Computed values

When Bi(Zn) in Mg₂ZnO₃ in P4/mmm, No. 123 (substituted fraction x = 1/8) is calculated with PET-MAD-S 1.6+D3(BJ) (machine-learned potential), the substitution energy is 4.88 eV. When TiVSn(001) surface in I4/mmm, No. 139 (film 21.4 angstroms in thickness) is calculated with HSE06, the theoretical band gap is 0.00 eV. When Br(Se) (site 1 of 2) in Pb₇S₂Se₃Te₂ in P-1, No. 2 (substituted fraction x = 1/6) is calculated with r2SCAN, the theoretical widest gap near the Fermi level is 0.703 eV and the theoretical gap between filled and empty levels is 0.000 eV. We ran r2SCAN+D3(BJ) on Ge(P) in alpha-BaHfP₂O₈ (substituted fraction x = 1/6) and found that its net spin moment of the cell is 1 μB and its largest spin moment on one atom is 0.752 μB.